Calculated properties

compound  symmetry  functional  result
Mg(NH2)F  Pmm2  r2SCAN  crystal density 1.99 g/cm3; energy relative to the most stable decomposition products 74 meV per atom; atomization energy per atom 3.90 eV atom⁻¹
Cs₂GeSb₂  Ibam  r2SCAN  crystal density 4.32 g/cm3; energy relative to the most stable decomposition products 28 meV per atom; atomization energy per atom 2.53 eV atom⁻¹
Al₈O₇Cl₈  Pmm2  r²SCAN+rVV10  crystal density 2.90 g/cm3; energy relative to the most stable decomposition products 74 meV per atom; atomization energy per atom 5.12 eV atom⁻¹
Co₃GeAs₂  P-62m  r2SCAN  crystal density 7.95 g/cm3; energy relative to the most stable decomposition products 206 meV per atom; atomization energy per atom 3.95 eV atom⁻¹; N(E_F) 0.49 per eV per atom
Pb₄Rb₇O₁₂  P-1  r2SCAN  crystal density 5.40 g/cm3; energy relative to the most stable decomposition products 83 meV per atom; atomization energy per atom 3.43 eV atom⁻¹
vanadium dioxyfluoride  P2₁2₁2₁  r²SCAN+rVV10  crystal density 3.63 g/cm3; energy relative to the most stable decomposition products 1 meV per atom; atomization energy per atom 5.55 eV atom⁻¹
Sc2AsP  R-3m  PBEsol  crystal density 4.30 g/cm3; energy relative to the most stable decomposition products 3 meV per atom; N(E_F) 0.14 per eV per atom
W₃Sc₂N₆  P6₃/mcm  r2SCAN  crystal density 10.15 g/cm3; atomization energy per atom 6.83 eV atom⁻¹